Computed values

## ordered W0.25Mo0.75S2 (Pmm2), ε_biax = +1.5% in the (010) plane
MACE-MPA-0+D3(BJ) (machine-learned potential) results
atomic volume: 18.3 Å^3/atom

## intermetallic FePd3Ni3Al (P-4m2)
DFT (PBEsol) results
formation energy from the elements: -0.27 eV per atom

## intermetallic MoRe (Pm-3m)
PET-OMAD-S (machine-learned potential) results
bulk modulus: 310 GPa

## intermetallic RbTl2Bi (Fm-3m)
DFT (PBEsol) results
lowest optical phonon frequency at Γ (imaginary shown as negative): 60.08 cm⁻¹

## sodium manganese indium selenide (NaMn2InSe4) (I-42m)
SevenNet-l3i5 (machine-learned potential) results
bulk modulus: 37 GPa

## silver indium iodide (AgInI2) (I4/mcm), (110) in-plane biaxial strain of +2%, no out-of-plane cell relaxation
r2SCAN meta-GGA results
mean distance to the closest neighbouring atom: 3.088 Å
minimum first-shell coordination distance d_min of In: 3.668 Å
longest center-to-vertex distance in the In coordination polyhedron: 4.248 Å

## LiInSn2O6 (R3)
DFT (PBEsol) results
electron band mass: 0.25 mₑ

## hcp Pd (P63/mmc)
DFT (PBEsol) results
remark: without LO-TO splitting
top zone-centre optical mode: 227 cm⁻¹

## intermetallic HfNi12Ga3 (P4/mmm), ε_biax = -1% in the (001) plane
DFT-LDA results
lattice parameter along the a axis: 3.517 Å
lattice constant c: 14.12 Å
calculated density: 10.38 g/cm³
mean distance to the closest neighbouring atom: 2.462 Å
minimum first-shell coordination distance d_min of Ni: 2.453 Å
longest center-to-vertex distance in the Ni coordination polyhedron: 2.574 Å

## BN (Fmm2), ε_biax = -1.5% in the (010) plane
rev-vdW-DF2 results
calculated bandgap: 3.43 eV
experiment: unstrained BN (hexagonal, P63/mmc): band gap = 6.0 eV

## cobalt nickel silicide (CoNi3Si8) (Cmmm), +2% uniaxial strain parallel to [001]
DFT (PBE) results
lattice parameter along the a axis: 7.653 Å
length of lattice vector b: 10.66 Å
lattice constant c: 3.907 Å
calculated density: 4.790 g/cm³
mean distance to the closest neighbouring atom: 2.326 Å
minimum first-shell coordination distance d_min of Si: 2.308 Å

## nickel copper cadmium germanide (Ni2Cu2CdGe) (P-6m2)
PET-OMat-S (machine-learned potential) results
lowest optical phonon frequency at Γ (imaginary shown as negative): -42.76 cm⁻¹